Computed values

The (001) surface plane of WMo2 [Cmcm] (t_film = 8.9 Å) was studied in PET-OMAD-S (machine-learned potential), where its surface energy equals 3.15 J/m2.

Within LDA, the (010) surface plane of TiMo [Cmmm] (t_film = 4.6 Å) is found to have a surface energy of 2.68 J/m2.

Within PET-OMAD-S (machine-learned potential), the (110) surface of tetragonal SiS2 [I-42d] (12.0 Å film) is found to have a surface energy of 0.67 J/m2.

Within LDA, the (10-10) surface plane of nickel carbide [R-3c] (t_film = 5.2 Å) (remark: doubtful: it includes the strain energy of another functional's geometry) is found to have a surface energy of 2.96 J/m2.

Within PBEsol+D3(BJ), the (010) surface plane of Mg2ZnO3 [Immm] (t_film = 8.5 Å) (remark: doubtful: it includes the strain energy of another functional's geometry) is found to have a surface energy of 1.63 J/m2.

In the lab, Al (fcc, Fm-3m) shows a mean surface energy of 1.14 J/m². The (10-10) surface plane of hcp aluminum (t_film = 9.8 Å) was studied in MEAM (force field), where its surface energy equals 0.61 J/m2.

Within RPBE, the (100) surface of ZrCuSiAs [P4/nmm] (7.3 Å film) (remark: doubtful: it includes the strain energy of another functional's geometry) is found to have a surface energy of 1.39 J/m2.

The (010) surface plane of ordered Sc0.5In0.5N [C2/m] (t_film = 8.0 Å) was studied in LDA, where its surface energy equals 2.46 J/m2.

The (110) surface plane of IrCoAl2 [Fm-3m] (t_film = 12.4 Å) was studied in r²SCAN, where its surface energy equals 2.15 J/m2.

Within MACE-MPA-0 (machine-learned potential), the (010) surface plane of CrTiHfN3 [Imm2] (t_film = 6.5 Å) is found to have a surface energy of 1.27 J/m2.

Within PBE, the (001) surface plane of Na2CdSnS4 [I-42m] (t_film = 13.1 Å) (remark: doubtful: it includes the strain energy of another functional's geometry) is found to have a surface energy of 0.63 J/m2.

Within PBE, the (010) surface plane of MoPt2-type VPt2 (t_film = 3.8 Å) is found to have a surface energy of 2.51 J/m2.

Within PET-MAD-S 1.6 (machine-learned potential), the (010) surface plane of TaNbWC3 [Imm2] (t_film = 4.4 Å) is found to have a surface energy of 1.48 J/m2.

Within PBEsol, the (100) surface of TiIrSi2 [P21/m] (9.2 Å film) is found to have a surface energy of 1.23 J/m2.

Within r²SCAN, the (101) surface of Ni2B [I4/mcm] (4.8 Å film) is found to have a surface energy of 2.45 J/m2.

Within LDA, the (10-10) surface plane of Ca3Ag3P2As [P-62m] (t_film = 18.1 Å) (remark: doubtful: it includes the strain energy of another functional's geometry) is found to have a surface energy of 1.23 J/m2.